When non-polar orthorhombic (Pbcn) Hf0.5Zr0.5O2 with Se on 1.56% of the anion sites (stress-free, one quasi-random Hf16Zr16O63Se cell) is calculated with r2SCAN+rVV10, the volume per cation is 36.90 Å³.